Computed values

Within PBE, NaK2Cl3 (space group P-3m1) (under biaxial strain of -1.5% in the (0001) plane) is found to have a strain energy per atom of 1.985 meV/atom and a ⟨σ_∥⟩ (tension positive) of -0.481 GPa.
In3AlSc2N6 (space group P1) (under biaxial strain of +1.5% in the (010) plane) was studied in PBE, where its strain energy per atom equals 4.014 meV/atom and its ⟨σ_∥⟩ (tension positive) equals 3.063 GPa.
Ta2N (space group P-31m) (+2.4% uniaxial strain along [0001], other dimensions held) was studied in PBE (remark: doubtful), where its strain energy per atom equals 10.31 meV/atom.
SnTiHf2S8 (space group Cm) (under biaxial strain of +1.5% in the (100) plane) was studied in MACE-MPA-0+D3(BJ) (machine-learned potential), where its strain energy per atom equals 4.853 meV/atom and its ⟨σ_∥⟩ (tension positive) equals 2.405 GPa.
Within PET-OMAD-S (machine-learned potential), CoTiSi (space group Pnma) (sheared by +1.2% between the [100] and [010] axes) is found to have a strain energy per atom of 0.737 meV/atom and a shearing stress (τ) of 1.548 GPa.
W2ReO9 (space group P-3m1) (under uniaxial strain of -2% in the [11-20] direction) was studied in PET-OMat-S (machine-learned potential), where its strain energy per atom equals 4.145 meV/atom and its uniaxial stress (+ tensile, − compressive) equals -4.423 GPa.
PbSiGe2 (space group P3m1) (-1.6% uniaxial strain along [1-100]) was studied in PBEsol, where its strain energy per atom equals 1.839 meV/atom and its uniaxial stress (+ tensile, − compressive) equals -1.311 GPa.
ordered In0.8Al0.2P (space group R3m) (under biaxial strain of -2% in the (0001) plane) was studied in GFN1-xTB (tight binding), where its strain energy per atom equals 8.233 meV/atom and its ⟨σ_∥⟩ (tension positive) equals -2.606 GPa.
Within r2SCAN, beta-tin nitride (under biaxial strain of -1% in the (0001) plane) is found to have a strain energy per atom of 2.681 meV/atom and a ⟨σ_∥⟩ (tension positive) of -2.327 GPa.
ordered Zn0.5Hg0.5Se0.5Te0.5 (space group Pmm2) (under biaxial strain of +4.5% in the (001) plane) was studied in PBE, where its strain energy per atom equals 16.82 meV/atom and its ⟨σ_∥⟩ (tension positive) equals 1.960 GPa.
SrSbP (space group P4/nmm) (under biaxial strain of +2.4% in the (001) plane) was studied in PET-MAD-S 1.6 (machine-learned potential), where its strain energy per atom equals 12.44 meV/atom and its ⟨σ_∥⟩ (tension positive) equals 2.713 GPa.
Within r2SCAN+D4, cubic LaAlO3 (space group Pm-3m) (-0.8% biaxial strain in the (001) plane) is found to have a strain energy per atom of 1.997 meV/atom and a ⟨σ_∥⟩ (tension positive) of -3.461 GPa.
Within PBEsol, GeSi7 (space group Amm2) (+0.5% uniaxial strain along [001]) is found to have a strain energy per atom of 0.184 meV/atom and a uniaxial stress (+ tensile, − compressive) of 0.589 GPa.
2H-gallium phosphide (under biaxial strain of +0.75% in the (0001) plane) was studied in GFN1-xTB (tight binding), where its strain energy per atom equals 1.218 meV/atom and its ⟨σ_∥⟩ (tension positive) equals 1.137 GPa.
BaTiO3 (space group Amm2) (-1% biaxial strain in the (010) plane) was studied in PBE, where its strain energy per atom equals 2.436 meV/atom and its ⟨σ_∥⟩ (tension positive) equals -2.916 GPa.
Mo3WTa3 (space group R3m) (under biaxial strain of -0.75% in the (0001) plane) was studied in EAM (force field), where its strain energy per atom equals 2.346 meV/atom and its ⟨σ_∥⟩ (tension positive) equals -3.035 GPa.
ordered InAl0.5Ga0.5O3 (space group R3) (under biaxial strain of -3% in the (0001) plane) was studied in PET-MAD-S 1.6 (machine-learned potential), where its strain energy per atom equals 28.70 meV/atom and its ⟨σ_∥⟩ (tension positive) equals -14.98 GPa.
ordered Ge1.5Si1.5N4 (space group P-6) ((0001) biaxial strain, ε_∥ = +3.6%, ε_⊥ = 0) was studied in PBE, where its strain energy per atom equals 42.61 meV/atom and its ⟨σ_∥⟩ (tension positive) equals 15.44 GPa.
Within MACE-MPA-0 (machine-learned potential), rutile HfO2 (space group P42/mnm) (+2.4% biaxial strain in the (001) plane) is found to have a strain energy per atom of 15.24 meV/atom and a ⟨σ_∥⟩ (tension positive) of 7.752 GPa.
α-CsSnI3 (space group Pm-3m) (-1.6% uniaxial strain along [001]) was studied in r2SCAN+SOC, where its strain energy per atom equals 1.676 meV/atom and its uniaxial stress (+ tensile, − compressive) equals -0.703 GPa.
ordered BiSbS0.5Te2.5 (space group Pm) (under uniaxial strain of +4.5% in the [100] direction) was studied in PET-MAD-S 1.6+D3(BJ) (machine-learned potential), where its strain energy per atom equals 8.013 meV/atom and its uniaxial stress (+ tensile, − compressive) equals 1.744 GPa.
PtNi (space group R-3m) (under biaxial strain of +1% in the (0001) plane) was studied in SevenNet-0 (machine-learned potential), where its strain energy per atom equals 3.597 meV/atom and its ⟨σ_∥⟩ (tension positive) equals 4.155 GPa.
Within PET-MAD-S 1.6 (machine-learned potential), hcp La (space group P63/mmc) (-2.4% uniaxial strain along [11-20]) (remark: doubtful: it relaxed to a cell whose proportions differ from the given one's by over 8%) is found to have a strain energy per atom of 2.418 meV/atom and a uniaxial stress (+ tensile, − compressive) of -0.893 GPa.
Within PET-OMat-S+D3(BJ) (machine-learned potential), Sn3TiS7Se (space group P3m1) (under uniaxial strain of -0.8% in the [1-100] direction) is found to have a strain energy per atom of 0.511 meV/atom and a uniaxial stress (+ tensile, − compressive) of -0.926 GPa.
Within MEAM (force field), Fe3Mn (space group Pm-3m) (under biaxial strain of +1% in the (001) plane) is found to have a strain energy per atom of 0.735 meV/atom and a ⟨σ_∥⟩ (tension positive) of 0.917 GPa.
InAlGa2N3P (space group Pm) (-3% biaxial strain in the (001) plane, other dimensions held) was studied in RPBE, where its strain energy per atom equals 26.23 meV/atom and its ⟨σ_∥⟩ (tension positive) equals -9.804 GPa.
Within PET-OMAD-S (machine-learned potential), zincblende cobalt mononitride (-3.6% strain along [111], no Poisson relaxation) is found to have a strain energy per atom of 12.90 meV/atom and a uniaxial stress (+ tensile, − compressive) of -12.74 GPa.
Within PET-OMAD-S (machine-learned potential), In4Ga2P5As (space group Pm) (+1% biaxial strain in the (100) plane) is found to have a strain energy per atom of 1.279 meV/atom and a ⟨σ_∥⟩ (tension positive) of 0.857 GPa.
GaTa2Sc2As (space group F222) (under biaxial strain of -1.6% in the (010) plane) was studied in PBE, where its strain energy per atom equals 6.787 meV/atom and its ⟨σ_∥⟩ (tension positive) equals -3.894 GPa.
CoBaF4 (space group Cmc2_1) (under biaxial strain of -0.5% in the (001) plane) was studied in MACE-MPA-0 (machine-learned potential), where its strain energy per atom equals 0.172 meV/atom and its ⟨σ_∥⟩ (tension positive) equals -0.344 GPa.
rutile vanadium dioxide (under uniaxial strain of +2.4% in the [001] direction) was studied in SevenNet-0 (machine-learned potential), where its strain energy per atom equals 0.018 meV/atom and its uniaxial stress (+ tensile, − compressive) equals -0.246 GPa.
Ti3NbO8 (space group P2/m) ((010) biaxial strain, ε_∥ = +2%, ε_⊥ = 0) was studied in PBE, where its strain energy per atom equals 10.72 meV/atom and its ⟨σ_∥⟩ (tension positive) equals 7.691 GPa.